[hybrid DFT (HSE06)] GeO [P2_12_12_1]: atomic volume = 16 Å³ per atom
[DFT (r2SCAN)] Ta5Mo4Fe [R-3m], wavelength: 633, thickness: 10: mean absorption cross section per unit volume of a small sphere in water at wavelengths from 400 to 700 nm = 12.1 μm² per μm³, mean absorption cross section per unit volume of a small sphere in water at wavelengths from 700 to 1350 nm = 4.027 μm² per μm³, imaginary part of the interband dielectric function averaged over 800–2500 nm = 49.1